Task: estimate the r2SCAN ΔSCF on r2SCAN+rVV10 geometries result for a surface Ge atom (bonded to 4 Ge, and to W of the adsorbate; 1.9 Å below the adsorbate-free surface's top heavy atom) beside the adsorbed product of the step WF5* → WF4* + F* (earlier: WF6 dissociates at its bond to F) on clean Ge(100)-p(2×2) with buckled dimers (adsorbed at a surface density of 0.78 × 10¹⁴ per cm²) (remark: its lab check passed, but had no case like this; a 3p hole stands in for the 3d one; the product may have lower forms).
Answer: initial-state contribution to the substrate-referenced germanium 3d5/2 binding-energy shift -0.21 eV